Compound	System	Method	Remark	Activation barrier relative to the adsorbed state [eV]	Transition state energy with respect to the isolated reactants [eV]	E_a,rev [eV]	max(E_j − E_i) over all states i and later states j of the reaction path [eV]
otherwise H-covered Si(001)-2×1 with unrebonded SB steps	reaction SiH3CH3(g) → SiH2CH3* + H* (dissociative adsorption) at two neighbouring atoms of a step's edge (bare Si and bare Si), 4.73 nm² cell	r2SCAN+rVV10	this method missed its lab check on barriers; a spin crossing wasn't calculated	0.15	-0.12	2.25	0.15